- Al<sub>3</sub>Sn (I4/mmm), neutral missing aluminum atom (site 2 of 2), Al-rich environment, 32 atoms per supercell: r2SCAN defect formation energy -0.10 eV
- WTiSi2 (Pmm2), neutral Si vacancy (next to 6 Si, 2 Ti and 4 W), 32-atom cell, from the pure elements: PBEsol defect formation energy 2.82 eV
- montroydite (HgO) (Pnma), neutral Hg vacancy, 32-atom cell, Hg-rich: PBE+D3(BJ) defect formation energy 2.35 eV
- Al<sub>3</sub>PAs<sub>2</sub> (Imm2), neutral missing aluminum atom (next to 3 As and 1 P), 30 atoms per supercell, pure elements as reference: MACE-MPA-0 (machine-learned potential) defect formation energy 3.62 eV